## a-HfO2 slab with 6.7 surface OH per nm², reaction O-H* + HfCl4 → O-HfCl3* + HCl at a full inhibitor layer of butylamine (bound by BuNH2 + OH* → C4H10N* + H2O; 4.2 per nm²), A = 1.19 nm² per cell
r2SCAN+rVV10 results
remark: not checked against measurements; from a constrained structure, not a true saddle; one patch of a glass that a learned potential made; the top may be a constrained point on the way into the layer
transition-state energy (relative to the separated reactants): -0.31 eV
shift of the transition-state energy by the inhibitor (inhibited less uninhibited surface, each at its best site): 1.33 eV

## amorphous SiO2 with 4.1 OH per nm², reaction O-H* + RuO4 → O-RuO3(OH)* at a full inhibitor layer of CF3COOH (bound by CF3COOH + OH* → C2O2F3* + H2O; 3.4 per nm²), 1.45 nm² cell
optB88-vdW//r2SCAN+rVV10 results
remark: not checked against measurements; one patch of a glass that a learned potential made; the slab has a lower form
transition-state energy (relative to the separated reactants): 1.34 eV
activation barrier (from the adsorbed state): 1.83 eV
shift of the transition-state energy by the inhibitor (inhibited less uninhibited surface, each at its best site): 0.80 eV
reaction energy (from the separated reactants to the adsorbed products): 1.26 eV

## amorphous Al2O3 with 7.2 OH per nm², reaction O-H* + MoO2Cl2 → O-MoO2Cl* + HCl at a full inhibitor layer of iodoethane (bound by EtI + H* → C2H5* + HI; 4.5 per nm²), less one molecule per cell,, 1.11 nm² cell
ωB97M-V//r2SCAN+rVV10 results
remark: not checked against measurements; one patch of a glass that a learned potential made; the slab has a lower form
transition-state energy (relative to the separated reactants): -0.40 eV
activation barrier (from the adsorbed state): 0.83 eV
reaction energy (from the separated reactants to the adsorbed products): -0.90 eV
reaction energy (from the separated reactants to the separated products): -0.57 eV

## clean W(110), reaction Mo(CO)6 → Mo(CO)6* (between the inhibitors) at a full inhibitor layer of isopropanol (bound by iPrOH → C3H7O* + ½ H2; 4.0 per nm²), less one molecule per cell,, A = 1.48 nm² per cell
r2SCAN+rVV10 results
remark: not checked against measurements; the inhibitors move aside, over an unknown barrier; the top may be a constrained point on the way into the layer
transition-state energy (relative to the separated reactants): 0.29 eV
activation barrier (from the adsorbed state): 0.73 eV

## amorphous Si3N4 with 4.3 NH2 and 4.3 NH per nm², reaction Ru(dmbd)(CO)3 → RuC9H10O3(NH2)* (in which the surface's Si-N bond parts, with what it took from the surface in brackets; Ru(dmbd)(CO)3 = tricarbonyl(2,3-dimethylbutadiene)ruthenium) at a full inhibitor layer of acetylacetone (enol) (bound by Hacac + NH2* → C5H7O2* + NH3; 3.4 per nm²), less one molecule per cell,, 1.16 nm² cell
ωB97M-V//r2SCAN+rVV10 results
remark: not checked against measurements; its edge-sharing tetrahedra may be unusually reactive; one patch of a glass that a learned potential made; the slab has a lower form
transition-state energy (relative to the separated reactants): 1.02 eV
activation barrier (from the adsorbed state): 1.88 eV
shift of the transition-state energy by the inhibitor (inhibited less uninhibited surface, each at its best site): -0.05 eV
reaction energy (from the separated reactants to the adsorbed products): 0.55 eV

## clean Ru(0001), reaction [C4H10O3P]H* + MoO2Cl2 → [C4H10O3P]MoOCl2(OH)* at a full inhibitor layer of butylphosphonic acid (bound by BuPO3H2 → PC4H10O3* + ½ H2; 5.7 per nm²), A = 1.57 nm² per cell
r2SCAN+rVV10 results
remark: not checked against measurements; an inhibitor lifts off the surface, over an unknown barrier; an unconfirmed saddle; its electronic state is in doubt; the reference layer relaxed to a lower form
transition-state energy (relative to the separated reactants): 0.49 eV

## amorphous TiO2 with 4.1 OH per nm², reaction O-H* + Ru(tmm)(CO)3 → O-Ru(CO)3(tmm·H)* (Ru(tmm)(CO)3 = tricarbonyl(trimethylenemethane)ruthenium) at a full inhibitor layer of butylphosphonic acid (bound by BuPO3H2 + OH* → PC4H10O3* + H2O; 3.4 per nm²), less one molecule per cell,, 1.46 nm² cell
r2SCAN+rVV10 results
remark: not checked against measurements; a higher saddle may lie on the way; a lower path may exist; from a constrained structure, not a true saddle; one patch of a glass that a learned potential made; the reference layer relaxed to a lower form
transition-state energy (relative to the separated reactants): 2.31 eV
activation barrier (from the adsorbed state): 2.85 eV
shift of the transition-state energy by the inhibitor (inhibited less uninhibited surface, each at its best site): 2.02 eV